First-principles data

## C2H2 on bare NiSi(010), Miller indices referred to the Pnma cell with b as the short axis, not dissociated, surface concentration 0.89E14 cm-2
rev-vdW-DF2 results
remark: the thin slab distorts; the surface is metastable, as it has a lower form
shortest interfacial C-Si bond, adsorbate C to substrate Si: 1.88 angstrom

## ZnEt2 adsorbed on bare CoSi2(111), ending in a Si-Co-Si trilayer, coverage 0.91 per nm², reacted: split into ZnC2H5 (on Co and Si) and C2H5 (on Si), 1 Zn-C bond opened
rev-vdW-DF2 results
shortest interfacial C-Si bond, adsorbate C to substrate Si: 1.92 angstrom